Computed values

compound & space group & system & functional & remark & specific surface energy [J/m^2] \\
\hline
RhCaSi & P4/nmm & (100)-oriented surface, d$_{slab}$ = 10.2 Å & LDA & doubtful: it includes the strain energy of another functional's geometry & 1.40 \\
OsLi$_{3}$O$_{4}$ & C2/m & (010)-oriented surface, d$_{slab}$ = 5.8 Å & r²SCAN & not the ground state & 1.24 \\
Y2Hf2N3 & C2/m & (001) surface, 10.9 Å film & SevenNet-0 (machine-learned potential) & - & 0.93 \\
AuCu5 & P-62m & (10-10) surface, 7.8 Å film & EAM (force field) & - & 1.56 \\
Ti2RuCoSi2 & #31 & (100) facet, thickness t = 7.6 Å & HSEsol & doubtful: it includes the strain energy of another functional's geometry & 2.89 \\
GaCaLiN$_{2}$ & P2$_{1}$/c & (010)-oriented surface, d$_{slab}$ = 6.9 Å & HSE06 & - & 1.36 \\
Sc4AgZn & P4/mmm & (110) surface, 9.2 Å film & r2SCAN+rVV10 & - & 1.32 \\
Ti6C2N & P42/mnm & (100) surface, 7.4 Å film & SevenNet-0 (machine-learned potential) & - & 2.41 \\
Pd$_{2}$Sc$_{3}$Mg & P4/mmm & (110)-oriented surface, d$_{slab}$ = 7.1 Å & PBEsol & - & 1.27 \\
InGa2AlO6 & C2/c & (100) surface, 9.3 Å film & r2SCAN+rVV10 & doubtful: it includes the strain energy of another functional's geometry & 1.40 \\
Pd2Au2Ag3 & C2/m & (110) surface, 11.0 Å film & EAM (force field) & - & 1.44 \\
Ni$_{2}$Pd$_{3}$Fe$_{3}$Mn$_{2}$ & P4mm & (110)-oriented surface, d$_{slab}$ = 5.7 Å & r²SCAN & not the ground state & 1.76 \\
cubic AlNaCs$_{2}$F$_{6}$ & - & (110)-oriented surface, d$_{slab}$ = 9.1 Å & HSE06 & - & 0.35 \\
CrW$_{3}$B$_{4}$ & Imm2 & (010)-oriented surface, d$_{slab}$ = 7.7 Å & r²SCAN & doubtful & 3.72 \\
ordered Ba$_{0.75}$Sr$_{0.25}$ & C2/m & (100)-oriented surface, d$_{slab}$ = 9.2 Å & PBEsol & - & 0.36 \\
Ga5P2Sb3 & Imm2 & (100) surface, 4.1 Å film & PBEsol & - & 0.51 \\
TlCo$_{2}$Se$_{2}$ & I4/mmm & (101)-oriented surface, d$_{slab}$ = 3.6 Å & BEEF-vdW & doubtful: it includes the strain energy of another functional's geometry & 0.49 \\
MnNbAs & P$\bar{6}$2m & (10$\bar{1}$0)-oriented surface, d$_{slab}$ = 5.6 Å & HSE06 & not the ground state; doubtful: it includes the strain energy of another functional's geometry & 1.36 \\
NbScC$_{2}$ & P6$_{3}$/mmc & (11$\bar{2}$0)-oriented surface, d$_{slab}$ = 8.0 Å & r2SCAN+rVV10 & doubtful: it includes the strain energy of another functional's geometry & 3.09 \\
Sn$_{2}$Ag$_{2}$Ba$_{3}$ & C2/m & (010)-oriented surface, d$_{slab}$ = 4.9 Å & PBEsol & - & 0.63 \\
inverse Heusler CoMn$_{2}$Sb & - & (110)-oriented surface, d$_{slab}$ = 4.2 Å & vdW-DF-cx & doubtful: it includes the strain energy of another functional's geometry & 1.69 \\
Al$_{2}$CuNi$_{3}$ & P4/mmm & (101)-oriented surface, d$_{slab}$ = 8.2 Å & PET-OMat-S (machine-learned potential) & - & 2.16 \\
Zn$_{2}$HgSSe$_{2}$ & Imm2 & (010)-oriented surface, d$_{slab}$ = 8.1 Å & PBEsol & - & 0.34 \\
TaFr$_{2}$OCl$_{5}$ & I4mm & (100)-oriented surface, d$_{slab}$ = 14.2 Å & PBEsol & - & 0.08 \\
TaPdZn2 & P4/mmm & (110) surface, 8.1 Å film & MS-PBEl & doubtful: it includes the strain energy of another functional's geometry & 1.78 \\
Mo$_{3}$Ti & Fm$\bar{3}$m & (110)-oriented surface, d$_{slab}$ = 6.6 Å & r²SCAN & - & 2.82 \\
Al$_{5}$Ni$_{2}$Co$_{2}$Ir & P4mm & (110)-oriented surface, d$_{slab}$ = 6.1 Å & r²SCAN & - & 2.05 \\
CoTa & Cmcm & (110)-oriented surface, d$_{slab}$ = 12.7 Å & HSE06 & doubtful: it includes the strain energy of another functional's geometry & 2.83 \\
ordered InP$_{0.5}$As$_{0.5}$ & Pca2$_{1}$ & (100)-oriented surface, d$_{slab}$ = 10.9 Å & PBEsol & - & 0.52 \\
CuIn & P6/mmm & (10-10) surface, 10.7 Å film & WC & doubtful: it includes the strain energy of another functional's geometry & 1.20 \\
Ni$_{2}$Pt$_{6}$Nb & C2/m & (100)-oriented surface, d$_{slab}$ = 11.0 Å & r²SCAN & - & 1.89 \\
AgCu3Al2 & P3m1 & (11-20) surface, 5.5 Å film & HSE06 & doubtful: it includes the strain energy of another functional's geometry & 1.14 \\